Computed values

Task: estimate the r²SCAN result for trigonal Ru4Rh (space group P-3m1).
Answer: near-Fermi-level density of states (DOS, window half-width ≈ 0.4 eV) 0.895 states/eV per atom

Q: What does r2SCAN+rVV10 give for aluminum substituting for zinc (Al_Zn) in cubic RhZnSn (space group F-43m) (1-in-8 replacement)?
A: The substitutional energy is -0.71 eV.